Calculated properties

Compound, Symmetry, experiment, Functional, Remark, E_form [eV atom⁻¹]
Fe3GaZn2, "P6/mmm, no. 191", -, DFT (PBEsol), not the ground state, 0.12
Ti3RuCN3, "Pmm2, no. 25", -, DFT-LDA, doubtful: it includes the strain energy of another functional's geometry, -1.54
CrFe4Pt, "F-43m, no. 216", -, r2SCAN meta-GGA, -, 0.11
Pb4Sb2O, I4/mmm, -, HSE06 hybrid DFT, -, -0.19
CsCaInBr2Cl4, "C2, no. 5", -, PET-OMat-S (machine-learned potential), -, -1.86
Mg3HfZr2Ir3In3, "Imm2, no. 44", -, MACE-MPA-0+D3(BJ) (machine-learned potential), -, -0.47
Pb4MgS3Se2, "I4mm, no. 107", -, DFT (PBEsol), -, -0.67
LaAu4, "I4/mmm, no. 139", -, r2SCAN meta-GGA, -, -0.63
Mn2CdSi, "P4/mmm, no. 123", -, HSE06 hybrid DFT, doubtful, 0.08
ordered GaP0.4Sb0.6, "I-4m2, no. 119", -, optB86b-vdW, doubtful: it includes the strain energy of another functional's geometry, -0.17
AgHg2AlS4, "I-42m, no. 121", -, WC, doubtful: it includes the strain energy of another functional's geometry, -0.54
Pd2AgGa, I4/mmm, -, r2SCAN meta-GGA, -, -0.40
CsIO3, "R3m, no. 160", "CsIO3 (cubic, Pm-3m): formation enthalpy -547 kJ/mol", DFT-LDA, -, -1.35
Ru2W2CN, "I-4m2, no. 119", -, HSE06 hybrid DFT, doubtful: it includes the strain energy of another functional's geometry, 0.25
CsAgTe, "P6_3/mmc, no. 194", -, WC, doubtful: it includes the strain energy of another functional's geometry, -0.62
Mg4ScAg, P4/mmm, -, SCAN+rVV10, -, -0.12
RuAl2, "I4/mmm, no. 139", -, HSE06 hybrid DFT, doubtful: it includes the strain energy of another functional's geometry, -0.89
CuCoP, "P4/nmm, no. 129", -, r2SCAN+rVV10, -, -0.28
Ta3W2, "I4/mmm, no. 139", -, r2SCAN meta-GGA, -, -0.09
MoW2N3, "R32, no. 155", -, DFT (PBEsol), -, -0.37
Rb3CO3F, "P6_3/m, no. 176", -, SevenNet-0 (machine-learned potential), -, -1.98
ordered Si0.4Ge0.6, "R-3m, no. 166", -, PET-MAD-S 1.6 (machine-learned potential), -, 0.01
Tl2HfCl2Br4, "C2/m, no. 12", -, r2SCAN meta-GGA, -, -1.60
Y4C2SbP, "P-6m2, no. 187", -, PET-OMat-S (machine-learned potential), -, -0.75